- TaCuAl2 [I-4m2]: PBE (remark: doubtful: it includes the strain energy of another functional's geometry) formation energy per atom -0.09 eV/atom
- HgGa2S4 [P1]: SevenNet-l3i5 (machine-learned potential) formation energy per atom -0.51 eV/atom
- AgBS₂ [#122]: PBE formation energy per atom -0.24 eV/atom
- Sn₂VWS₈ [#12]: MACE-MPA-0 (machine-learned potential) formation energy per atom -0.50 eV/atom
- ordered Sn₀.₇₅Ge₀.₂₅O₂ [#3]: PBE (remark: doubtful: it includes the strain energy of another functional's geometry) formation energy per atom -1.59 eV/atom
- PbMg₄P₂As₂ [#123]: r²SCAN+D3(BJ) (remark: doubtful: it includes the strain energy of another functional's geometry) formation energy per atom -0.33 eV/atom
- RuTiCa₂O₆ [#123]: r2SCAN (remark: doubtful) formation energy per atom -2.67 eV/atom
- Ta3W4Ag [Pm]: PBE formation energy per atom 0.15 eV/atom
- NiZnO₂ [#166]: LDA formation energy per atom -1.12 eV/atom
- CrScGe₂ [#63]: PBE (remark: doubtful: it includes the strain energy of another functional's geometry) formation energy per atom -0.15 eV/atom
- Ga₂Mg₄O₇ [#194]: PBEsol formation energy per atom -2.37 eV/atom
- In₂SrSbP [#186]: MACE-MPA-0 (machine-learned potential) formation energy per atom -0.50 eV/atom
- Sc2GaN3 [Immm]: PBE formation energy per atom -1.21 eV/atom
- Pt₃Se₂Te₄ [#12], C2/m chemical order, 50% hetero-pairs: optB88-vdW (remark: doubtful: it includes the strain energy of another functional's geometry) formation energy per atom -0.24 eV/atom
- CdSnO₃ (cadmium metastannate) [#155]: PBE formation energy per atom -1.41 eV/atom
- WGa₃In₃O₁₂ [#146]: revTPSS formation energy per atom -1.73 eV/atom
- In₃Au₃Sb₂ [#25]: TPSS (remark: doubtful: it includes the strain energy of another functional's geometry) formation energy per atom 0.00 eV/atom
- Nb2AsP [P-6m2]: MACE-MPA-0 (machine-learned potential) formation energy per atom -0.85 eV/atom
- luzonite-type In₀.₇₅Ga₀.₂₅As [#215]: PBEsol formation energy per atom -0.21 eV/atom
- PbGe₅C₂ [#156]: optB86b-vdW (remark: doubtful: it includes the strain energy of another functional's geometry) formation energy per atom 0.41 eV/atom
- PbZnLu₆C₂ [#123]: WC (remark: doubtful: it includes the strain energy of another functional's geometry) formation energy per atom -0.50 eV/atom
- NbScY₂ [#25]: PET-MAD-S 1.6 (machine-learned potential) formation energy per atom 0.25 eV/atom
- ordered Sc₀.₈₇₅In₀.₁₂₅N [#10]: PBE formation energy per atom -1.62 eV/atom
- PdFe₃Li₃O₈ [#166]: r2SCAN formation energy per atom -1.63 eV/atom